Q: What does r²SCAN ΔSCF on r²SCAN+rVV10 geometries give for a surface Ti atom (bonded to 5 N, and to F of the adsorbate; 0.1 Å below the adsorbate-free surface's top heavy atom) beside intact adsorbed CF3 on pristine TiN(100) (coverage 0.86 × 10¹⁴ cm⁻²) (remark: its lab check passed, but had no case like this; its calibration, in a metal, may not carry over)?
A: The Ti 2p3/2 BE (vs. EF, one-point calibration to experiment) is 454.98 eV.